Within MACE-MPA-0 (machine-learned potential), ordered Sn0.5Si0.5O2 (space group P2) is found to have a min. optical phonon freq. at Γ (imag. as negative) of 59.05 cm-1.
Within DFT-LDA, ZnNSe3 (space group C2/m) is found to have a density of states N(E) averaged over approximately EF ± 0.2 eV of 0.234 states/eV per atom.
Within DFT (PBE), MnFePd6 (space group Fm-3m) is found to have a calculated band gap of 0.00 eV.
PbSnPAs (space group R3m) was studied in rev-vdW-DF2, where its formation energy equals 0.12 eV per atom.